DFT results

Q: What does transition-state theory on r²SCAN+rVV10 with PBEsol's prefactor give for a single Ir adatom at an Ru-substituted B-type step of Ir(111), with every second edge atom replaced by Ru (remark: this method missed its lab check on barriers; the slab's magnetism may be an artefact; the added element's arrangement is assumed)?
A: The rate constant k(25 °C) per path for descent of the step by hopping is 2.8e+06 s⁻¹, the rate constant k(100 °C) per path for descent of the step by hopping is 4e+07 s⁻¹, the rate constant k(250 °C) per path for descent of the step by hopping is 8.4e+08 s⁻¹ and the rate constant k(400 °C) per path for descent of the step by hopping is 4.5e+09 s⁻¹.